DFT results

[r²SCAN] Ca2Pt2Cd (Immm), relaxed using the r2SCAN functional, a the shortest axis and c the longest: ballistic conductance per area (across the (001) plane) = 0.362 ×10¹⁵ S/m², ballistic conductance per area (across the (100) plane) = 0.570 ×10¹⁵ S/m², ballistic conductance per area (across the (010) plane) = 0.538 ×10¹⁵ S/m², ballistic conductance per area (across the (110) plane) = 0.574 ×10¹⁵ S/m², ballistic conductance per area (across the (101) plane) = 0.566 ×10¹⁵ S/m², ballistic conductance per area (across the (011) plane) = 0.501 ×10¹⁵ S/m²
[detailed balance with unit sticking on optB88-vdW//rev-vdW-DF2] CO adspecies on the Al termination of Al3Ta(110) (remark: the same calculation in rev-vdW-DF2 missed its lab check on binding energies): log10 of the desorption rate constant in s⁻¹ (200 °C) = 6.9, log10 of the desorption rate constant in s⁻¹ (300 °C) = 8.4, log10 of the desorption rate constant in s⁻¹ (400 °C) = 9.5
[DD-PBE0] nitrogen incorporated in place of oxygen in an amorphous In-Ga-O network (In-to-Ga ratio of 1 to 1), in place of an O atom that was bonded to Ga at 1.98 and 2.04 Å and In at 2.16 and 2.54 Å, Fermi level at the bottom of the conduction band, with 1/2 N2 and 1/2 O2 as references (remark: a learned potential made the glass; not checked against measurements, and a related check on crystals missed; a single hole may be bound too weakly; one site in one model): formation energy (charge 0) = 4.76 eV
[r2SCAN+rVV10] bare Mo(110), surface Mo atom (bonded to 10 Mo, and to C of the adsorbate; 0.1 Å above the adsorbate-free surface's top heavy atom) beside reacted COS (split into CO (on Mo) and S (on Mo)), coverage 0.89 per nm² (remark: other products may be lower): shortest bond length Mo-Mo = 2.69 Å, longest bond length Mo-Mo = 3.17 Å, bond length Mo-C (to the adsorbate) = 1.99 Å
[ωB97M-V//r2SCAN+rVV10] bare α-Fe2O3(01-12), reaction Fe* + Hacac(g) → Fe(acac)* + H* (on O) at a top Fe atom (originally bonded to 5 O), 1.35 nm² cell (remark: not checked against measurements): reaction energy of the ligand's uptake = -2.49 eV
[HSE06] SiO2/4H-SiC(1-100), Si atom (bonded to 4 O at 1.61 to 1.65 Å; 4.3 Å into the amorphous SiO2 from the interface) in a stack (remark: one small model of the interface): intrinsic-atomic-orbital (IAO) charge of Si (ground state) = 1.84 e
[HSE06 + Boltzmann transport with a constant mean free path] Pd3Be (Cmcm), r²SCAN geometry, a < c < b setting (remark: not checked against measurements): transverse orbital magnetoresistance Δρ/ρ (averaged over three axes, with field times mean free path at 100 T nm) = 1.5 %, transverse orbital magnetoresistance Δρ/ρ (averaged over three axes, with field times mean free path at 1000 T nm) = 34 %, longitudinal orbital magnetoresistance Δρ/ρ (averaged over three axes, with field times mean free path at 100 T nm) = 0.86 %, longitudinal orbital magnetoresistance Δρ/ρ (averaged over three axes, with field times mean free path at 1000 T nm) = 16 %
[transition-state theory on ωB97M-V//r2SCAN+rVV10 with a CCSD(T) cluster correction] α-cristobalite SiO2(101) with a single-silanol density of 4.9 × 10^14 cm⁻², etch step (*O)2SiF2 + CF2(g) → (*O)SiF2-CF2-*O (CF2 inserting into the Si-O back bond; once the site has reacted with 1 HF), A = 1.63 nm² per surface cell (remark: r2SCAN+rVV10 missed its lab check on barriers): log10 of the rate of crossing the barrier in s⁻¹ (from the gas at 1 Torr, per free site, 25 °C) = -10.2, log10 of the rate of crossing the barrier in s⁻¹ (from the gas at 1 Torr, per free site, 250 °C) = -5.5, log10 of the rate of crossing the barrier in s⁻¹ (from the gas at 1 Torr, per free site, 600 °C) = -2.8, log10 of the rate constant of crossing the barrier in s⁻¹ (from the adsorbed state, 25 °C) = -4.4, log10 of the rate constant of crossing the barrier in s⁻¹ (from the adsorbed state, 250 °C) = 2.2, log10 of the rate constant of crossing the barrier in s⁻¹ (from the adsorbed state, 600 °C) = 5.7